Computed values

lanthanum niobium oxide (La$_{2}$NbO$_{5}$) (space group Pnma, no. 62)
functional: r²SCAN
per-atom electron population of the occupied La(5d) states: 1.1
La 5d-band center vs. E$_{F}$ (occupied states): -5.69 eV
per-atom electron population of the occupied La(4f) states: 0.2
La 4f-band center vs. E$_{F}$ (occupied states): -4.61 eV
per-atom electron population of the occupied Nb(4d) states: 2.8
Nb 4d-band center vs. E$_{F}$ (occupied states): -5.76 eV

titanium tin oxide (Ti$_{9}$SnO$_{20}$) (space group C2/m, no. 12)
functional: r²SCAN
per-atom electron population of the occupied O(2p) states: 4.9
DOS-weighted average of E − E$_{VBM}$ over occupied O 2p states: -2.81 eV

C$_{14}$H$_{11}$N$_{3}$O$_{2}$ (space group P$\bar{1}$, no. 2)
functional: r2SCAN+rVV10
per-atom electron population of the occupied C(2p) states: 2.8
DOS-weighted average of E − E$_{VBM}$ over occupied C 2p states: -4.76 eV
per-atom electron population of the occupied H(1s) states: 0.7
DOS-weighted average of E − E$_{VBM}$ over occupied H 1s states: -5.44 eV
per-atom electron population of the occupied O(2p) states: 4.3
DOS-weighted average of E − E$_{VBM}$ over occupied O 2p states: -4.01 eV

Ba$_{2}$Pt$_{2}$In$_{3}$ intermetallic (space group C2/m, no. 12)
functional: r²SCAN
per-atom electron population of the occupied In(5p) states: 2.4
In 5p-band center vs. E$_{F}$ (occupied states): -2.78 eV

YScPtGa intermetallic (space group Amm2, no. 38)
functional: r²SCAN
per-atom electron population of the occupied Ga(4s) states: 1.2
Ga 4s-band center vs. E$_{F}$ (occupied states): -6.50 eV
per-atom electron population of the occupied Ga(4p) states: 2.5
Ga 4p-band center vs. E$_{F}$ (occupied states): -2.15 eV

CePtSi (space group I41md)
functional: r²SCAN
per-atom electron population of the occupied Ce(5d) states: 2.1
Ce 5d-band center vs. E$_{F}$ (occupied states): -2.70 eV
per-atom electron population of the occupied Ce(4f) states: 1.1
Ce 4f-band center vs. E$_{F}$ (occupied states): -0.32 eV
per-atom electron population of the occupied Pt(5d) states: 8.9
Pt 5d-band center vs. E$_{F}$ (occupied states): -3.89 eV

La$_{2}$Pt$_{4}$GeAs$_{3}$ (space group P$\bar{4}$m2, no. 115)
functional: r²SCAN
per-atom electron population of the occupied As(4p) states: 3.5
As 4p-band center vs. E$_{F}$ (occupied states): -4.53 eV

BaSb$_{2}$Xe$_{5}$F$_{22}$ (space group Fmmm, no. 69)
functional: r²SCAN
per-atom electron population of the occupied Xe(5p) states: 4.6
DOS-weighted average of E − E$_{VBM}$ over occupied Xe 5p states: -2.27 eV
per-atom electron population of the occupied F(2p) states: 5.6
DOS-weighted average of E − E$_{VBM}$ over occupied F 2p states: -2.64 eV